We ran PBEsol on PtRh$_3$Ni$_2$Al$_6$ (I4mm, no. 107) and found that its incompressibility is 196 GPa.
When SrCaGe (F-43m) is calculated with PBEsol, the incompressibility is 33 GPa.
We ran EAM (force field) on Fe4Co6Ni5Pd (P1) and found that its incompressibility is 157 GPa.
When BaZn$_2$AlSn (I4mm, no. 107) is calculated with PBEsol, the incompressibility is 53 GPa.
When delafossite copper indium oxide (R$\bar{3}$m, no. 166) is calculated with PBEsol, the incompressibility is 135 GPa.
When ZrRhAl5 (P4/mmm) is calculated with PET-MAD-S 1.6 (machine-learned potential), the incompressibility is 107 GPa.
We ran PBEsol on CrBO$_4$ (I$\bar{4}$, no. 82) and found that its incompressibility is 29 GPa.
When CoAuSn4 (R-3m) is calculated with PBEsol, the incompressibility is 90 GPa.
We ran r2SCAN on cubic double perovskite Sr$_2$CrNbO$_6$ (remark: not the ground state) and found that its incompressibility is 183 GPa.
When HfZrTi$_2$Se$_8$ (C2/m, no. 12) is calculated with rVV10, the incompressibility is 37 GPa.
We ran PBEsol on strontium orthosilicate (Fddd, no. 70) and found that its incompressibility is 91 GPa.
We ran PBEsol on Pd$_5$AuCu$_4$ (Amm2, no. 38) and found that its incompressibility is 187 GPa.
When CaIrPtSi$_2$ (P4/nmm, no. 129) is calculated with PET-OMAD-S (machine-learned potential), the incompressibility is 146 GPa.
When Mn$_3$FePdNi$_5$ (Pmm2, no. 25) is calculated with PBEsol, the incompressibility is 157 GPa.
When TiCoNi$_2$Si$_2$ (P2$_1$/m, no. 11) is calculated with PET-OMat-S (machine-learned potential), the incompressibility is 187 GPa.
We ran PBEsol on NbRhNi (Amm2, no. 38) and found that its incompressibility is 237 GPa.
When MgBeSi$_2$P$_4$ (I$\bar{4}$, no. 82) is calculated with PBEsol, the incompressibility is 86 GPa.
We ran PET-OMat-S (machine-learned potential) on Cd$_{10}$S$_2$Te$_3$Se$_5$ (Pm, no. 6) and found that its incompressibility is 42 GPa.
We ran PET-OMat-S (machine-learned potential) on Fe$_{13}$SnGe$_2$ (P4/mmm, no. 123) and found that its incompressibility is 125 GPa.
When Mg$_2$PtSn (P6$_3$/mmc, no. 194) is calculated with PBEsol, the incompressibility is 92 GPa.
We ran PBEsol on MgRh$_2$ (P6$_3$/mmc, no. 194) and found that its incompressibility is 172 GPa.
When Zr4PdAg (P4/mmm) is calculated with EAM (force field), the incompressibility is 121 GPa.
When Ta$_6$CuPd$_3$ (Amm2, no. 38) is calculated with PET-MAD-S 1.6 (machine-learned potential), the incompressibility is 176 GPa.
We ran PET-OMat-S (machine-learned potential) on HfNi8 (I4/mmm) and found that its incompressibility is 189 GPa.
When LaPd$_6$Te$_2$ (I4mm, no. 107) is calculated with PBEsol, the incompressibility is 104 GPa.
When Cu$_3$VSSe$_3$ (R3m, no. 160) is calculated with PET-OMAD-S+D3(BJ) (machine-learned potential), the incompressibility is 47 GPa.
We ran PET-OMAD-S (machine-learned potential) on Hg$_2$MgZn$_3$SSe$_5$ (Cm, no. 8) and found that its incompressibility is 56 GPa.
We ran r2SCAN on CuAgAl$_2$STe$_3$ (P1, no. 1) and found that its incompressibility is 57 GPa.
We ran EAM (force field) on Ti2NiPd5 (I4/mmm) and found that its incompressibility is 139 GPa.
When Ba$_2$SrCu$_3$As$_3$ (R32, no. 155) is calculated with r2SCAN, the incompressibility is 59 GPa.
When CaYIr (F$\bar{4}$3m, no. 216) is calculated with PET-MAD-S 1.6+D3(BJ) (machine-learned potential), the incompressibility is 68 GPa.
We ran MACE-MPA-0 (machine-learned potential) on In$_3$GaSe$_4$ (Pm$\bar{3}$m, no. 221) and found that its incompressibility is 42 GPa.